DFT results

At the HSE06 at r2SCAN's lattice level, the O-O pair (OC–OC) in 4H-SiC (4H host, C1-symmetric defect of net charge +2) shows a mean O–Si distance over 3 neighbors of the defect O with the shorter nearest-Si distance of 1.806 Å and a ⟨d(O–Si)⟩ (3 neighbors, defect O with the larger minimum O–Si distance) of 1.856 Å.